r²SCAN+rVV10 run on Fd-3m ZnAl2O4(100) on Pm-3m BaSnO3(100) finished: work of separation = 2.25 J/m², shortest distance across = 1.77 Å, interface dipole = 0.30 eV
r²SCAN+rVV10 run on Ir(111)/Zr-ended SrZrO3(010) interface (remark: this method failed a lab check: a work of adhesion's change between two substrates) finished: work of separation = 1.55 J/m², work of adhesion (at most twice the metal's surface energy) = 1.55 J/m², contact angle = 118 degrees